crystal	space group	system	functional	remark	result	measured
tetragonal Zr2Si2TeSe	P4mm	-	PET-OMat-S (machine-learned potential)	-	formation energy from the elements -0.94 eV per atom	-
Al2AsSb	P3m1	(11-20) surface, 4.2 Å film	DFT-HSE06	-	theoretical energy gap 2.34 eV	-
monoclinic CaFeO2Cl (100) surface	C2/m	d_slab = 14.1 Å	SevenNet-0 (machine-learned potential)	not the ground state	surface energy 0.70 J/m2	-
Y5ScCu4	P4/mmm	(110) surface, 4.8 Å film	PET-OMat-S (machine-learned potential)	-	surface energy 0.82 J/m2	-
Mg3Cd3La8Ge2	I4/mmm	-	PET-OMAD-S (machine-learned potential)	-	B_0 44 GPa	-
monoclinic Zn3Al2Sn3N8	Pm	neutral zinc self-interstitial, cell size N_atoms = 32	DFT-r2SCAN	-	largest host-atom relaxation distance 2.834 angstrom	-
rhombohedral In2Ga3AsSb4 (11-20) surface	R3m	d_slab = 6.6 Å	DFT-HSE06	-	E_vac − E_CBM 4.34 eV	-
tetragonal AgPbSeF (101) surface	P4/nmm	d_slab = 11.2 Å	DFT (LDA)	-	E_vac − E_CBM 4.39 eV	-
tetragonal WSi (001) surface	P4/nmm	d_slab = 11.2 Å	HISS	-	E_vac − E_F 4.23 eV	-
orthorhombic InAlS2 (010) surface	Ima2	d_slab = 9.0 Å	DFT-r2SCAN	-	ionisation energy 5.78 eV	-
monoclinic Pt3Pd4Au	C2/m	-	DFT-r2SCAN	-	density of states N(E) averaged over approximately E_F ± 0.4 eV 1.442 states/eV per atom	-
orthorhombic Mg3HgSe4	Pmn21	silver atom occupying a mercury lattice site, site fraction 1/4	DFT-r2SCAN	-	substitution energy 1.32 eV	-
Mg5Sc3	Cmmm	neutral Mg vacancy (site 3 of 3), 32-atom cell, Mg-rich	DFT (LDA)	doubtful: it includes the strain energy of another functional's geometry	ΔE_f 1.68 eV	-
monoclinic K2WO3S	C2/m	neutral tungsten vacancy, cell size N_atoms = 28	r²SCAN+rVV10	-	theoretical width of the largest electronic gap close to E_F 2.961 eV; theoretical occupied-unoccupied gap 2.961 eV	-
tetragonal Ag9Al2Sn	P4/mmm	neutral carbon interstitial defect, cell size N_atoms = 24	r²SCAN+SOC	-	density of states N(E) averaged over approximately E_F ± 0.4 eV 0.275 states/eV per atom	-
tetragonal WNi8 (001) surface	I4/mmm	d_slab = 5.3 Å	DFT-r2SCAN	-	surface energy 2.82 J/m2	-
monoclinic V2Se3	P21/m	-	DFT-r2SCAN	-	B_0 48 GPa	-
orthorhombic Ag2SeO4 (silver selenate)	Fddd	-	MACE-MPA-0 (machine-learned potential)	doubtful: it relaxed to a cell whose proportions differ from the given one's by over 8%	formation energy from the elements -0.61 eV per atom	formation enthalpy = -422.51 kJ/mol (powder, 298 K, solution calorimetry)
CaFeNiSi2	I-4m2	-	DFT (LDA)	-	density of states N(E) averaged over approximately E_F ± 0.2 eV 0.531 states/eV per atom	-
monoclinic Mg5VO6 (010) surface	C2/m	d_slab = 9.0 Å	LDA+U	doubtful	total magnetic moment per atom 0.22 μB per atom	-
W2P3	C2/m	neutral P vacancy (site 1 of 3), 30-atom cell	DFT-HSE06	-	density of states N(E) averaged over approximately E_F ± 0.4 eV 0.306 states/eV per atom	-
Ir2Ga	P2/m	neutral Ga vacancy, 24-atom cell, Ga-rich	MACE-MPA-0 (machine-learned potential)	-	ΔE_f 2.31 eV	-
CsKPdH4	I-4m2	-	DFT-r2SCAN	-	theoretical width of the largest electronic gap close to E_F 2.836 eV; theoretical occupied-unoccupied gap 2.836 eV	-
tetragonal In2GaAl3Sb6	P-4m2	neutral aluminum self-interstitial, 24-atom supercell, referenced to the pure elements	DFT-PBEsol	-	ΔE_f 1.89 eV	-